HSE gives CsSrSb (P4/nmm) a conduction-band effective mass of 0.23 m₀. GGA-PBEsol gives Ba2ZrPbO6 (C2/m) a conduction-band effective mass of 0.37 m₀. GGA-PBEsol gives ordered CdSe0.25Te0.75 (P3m1, No. 156) a conduction-band effective mass of 0.05 m₀. GGA-PBEsol predicts that Sr2OTe (P4/nmm) has a conduction-band effective mass of 0.34 m₀. LAK gives HfO6Pb2Zr (Amm2, No. 38) (superlattice with a 1 + 1 repeat) a conduction-band effective mass of 0.35 m₀. r²SCAN predicts that SrMgO4 (C2) has a conduction-band effective mass of 1.48 m₀. r2SCAN+D3(BJ) predicts that AsBr2MoPW (P3m1, No. 156) (superlattice with a 1 + 1 repeat) has a conduction-band effective mass of 0.52 m₀. HLE16 predicts that Hf2Au2InGa (R3m) (1 + 1 superlattice) has a conduction-band effective mass of 0.27 m₀. r²SCAN gives BaHI (P4/nmm) a conduction-band effective mass of 0.49 m₀. GGA-PBEsol gives Y2CS (R3m) (remark: doubtful: the gap is so narrow that the bands may be inverted) a conduction-band effective mass of 0.16 m₀. GGA-PBEsol predicts that MgZnSe2 (Cmmm) (1 + 1 superlattice) has a conduction-band effective mass of 0.15 m₀. r²SCAN gives GaIrRuTi (R-3m, No. 166) (superlattice with a 2 + 2 repeat) a conduction-band effective mass of 0.47 m₀. HSE06+D3 gives ordered Hf0.5Ti0.5S2 (P-3m1, No. 164) (superlattice with a 2 + 2 repeat) a conduction-band effective mass of 0.85 m₀. r2SCAN+D3(BJ) predicts that AgO2P (Pm, No. 6) has a conduction-band effective mass of 0.68 m₀. r²SCAN predicts that rutile-type O2Zr (P42/mnm, No. 136) (remark: doubtful) has a conduction-band effective mass of 0.82 m₀. As measured, CaO (phase not stated) has an electron mass of 0.68 m_e (700 to 800 K, polaron, Hall mobility). rSCAN predicts that CaO has a conduction-band effective mass of 0.57 m₀.